{"formula": "CuZrMg2", "sg": "Cmcm", "xc": "SevenNet-l3i5 (machine-learned potential)", "ΔHf [eV/atom]": -0.05}
{"formula": "ZrC12", "sg": "Fm-3m", "xc": "TM", "ΔHf [eV/atom]": 2.10}
{"formula": "Mn2Co3Ge", "sg": "P63/mmc", "xc": "r2SCAN", "remark": "doubtful: it includes the strain energy of another functional's geometry", "ΔHf [eV/atom]": -0.16}
{"formula": "SrAl2SnO6", "sg": "P-3m1", "xc": "LDA", "remark": "doubtful: it includes the strain energy of another functional's geometry", "ΔHf [eV/atom]": -2.71}
{"formula": "Co6Hf7", "sg": "R-3m", "xc": "r2SCAN+rVV10", "ΔHf [eV/atom]": -0.18}
{"formula": "Al4InN2As3", "sg": "R3m", "xc": "r2SCAN", "ΔHf [eV/atom]": -0.41}
{"formula": "Cu7Cd", "sg": "Fm-3m", "xc": "LDA", "ΔHf [eV/atom]": 0.07}
{"formula": "In2B2As3Sb", "sg": "Fmm2", "xc": "HSE06", "remark": "doubtful: it includes the strain energy of another functional's geometry", "ΔHf [eV/atom]": 0.18}
{"formula": "Fe3GeN", "sg": "Cmcm", "xc": "PBEsol", "remark": "doubtful", "ΔHf [eV/atom]": -0.22}
{"formula": "Al2Fe5Cr", "sg": "I4/mmm", "xc": "PET-OMat-S (machine-learned potential)", "ΔHf [eV/atom]": -0.16}
{"formula": "La3Pt2O7", "sg": "I4/mmm", "xc": "r2SCAN+rVV10", "ΔHf [eV/atom]": -2.24}
{"formula": "AlCoSc2Ge", "sg": "C2/m", "xc": "SevenNet-l3i5 (machine-learned potential)", "ΔHf [eV/atom]": -0.69}
{"formula": "LaLi3Sb2", "sg": "P-3m1", "xc": "r2SCAN", "ΔHf [eV/atom]": -1.05}
{"formula": "Mg2Zn2SSe3", "sg": "R3m", "xc": "r2SCAN", "ΔHf [eV/atom]": -1.16}
{"formula": "InAu2Fe", "sg": "Pmmm", "xc": "LDA", "ΔHf [eV/atom]": 0.08}
{"formula": "Al8Pt4IrAg", "sg": "P2/m", "xc": "PBEsol", "ΔHf [eV/atom]": -0.83}
{"formula": "VBBiO", "sg": "P4/nmm", "xc": "LDA", "remark": "doubtful: it includes the strain energy of another functional's geometry", "ΔHf [eV/atom]": -0.17}
{"formula": "NiCo4Ru", "sg": "Amm2", "xc": "SevenNet-l3i5 (machine-learned potential)", "ΔHf [eV/atom]": 0.04}
{"formula": "PdBa2F6", "sg": "I4/mmm", "xc": "PBEsol", "remark": "doubtful: a missing or small moment may come from starting with too little spin, or none", "ΔHf [eV/atom]": -2.92}
{"formula": "PbAu3La4", "sg": "Pmm2", "xc": "r2SCAN", "ΔHf [eV/atom]": -0.84}
{"formula": "InFeMn6O2", "sg": "Fm-3m", "xc": "BLYP", "remark": "doubtful: it includes the strain energy of another functional's geometry", "ΔHf [eV/atom]": -0.35}
{"formula": "InCuPdTa", "sg": "F-43m", "xc": "PET-OMat-S (machine-learned potential)", "ΔHf [eV/atom]": -0.06}
{"formula": "Ni2PdCo3Fe6", "sg": "P4/mmm", "xc": "HSE06", "remark": "doubtful: it includes the strain energy of another functional's geometry", "ΔHf [eV/atom]": -0.21}
{"formula": "Sn2Ag2Ca3Sb4", "sg": "P-3m1", "xc": "rev-vdW-DF2", "ΔHf [eV/atom]": -0.53}